First-principles data

| compound | symmetry | theory | density [g/cm³] | ΔE vs. competing phases [meV per atom] | atomisation energy per atom [eV atom⁻¹] | total DOS at the Fermi energy [per eV per atom] |
|---|---|---|---|---|---|---|
| Li₃B₄C₄ | #10 | r²SCAN | 2.05 | 96 | 5.74 | 0.21 |